Simulation summary

At the PBE level, Ag3Pt (Pm-3m) (constrained to the Ag3In lattice) shows an incompressibility of 62 GPa. At the PBEsol level, Ba2HfZrO6 (P4/mmm) (-0.8% (110) biaxial strain) shows a volume per atom of 14.3 A^3/atom. According to PET-MAD-S 1.6 (machine-learned potential), Hg6S5Se (P3m1) has a G_Hill of 13.11 GPa, a VRH Young's modulus of 36.30 GPa, a single-crystal elastic constant C11 of 70.48 GPa, a single-crystal elastic constant C12 of 46.38 GPa, a single-crystal elastic constant C13 of 38.61 GPa and a single-crystal elastic constant C33 of 84.12 GPa. At the PBEsol+D3(BJ)-ATM level, In2GaAlO6 (P-6m2) shows a volume per atom of 11.1 A^3/atom. According to PBE, Hg2ZnTe3 (C2) (-2% (100) biaxial strain) has a calculated minimum direct band gap of 0.732 eV. At the PET-OMat-S (machine-learned potential) level, LiMnAsO4 (I-4) (-1.6% uniaxial strain along [001]) shows an energy difference ΔE with respect to the unstrained lattice of 0.209 meV atom⁻¹ and a longitudinal stress in uniaxial tension (+) or compression (−) of -0.280 GPa. According to optB88-vdW, Fe3Co2Mn (P4/mmm) has an electronic density of states near the Fermi level (within about 0.2 eV) of 1.058 states/eV per atom, a spin polarization near EF of -6.52 % and a largest atomic spin magnetic moment of 2.661 μ_B. At the rVV10 level, hexagonal GeSb2Te4 (R-3m) shows a calculated band gap of 0.28 eV.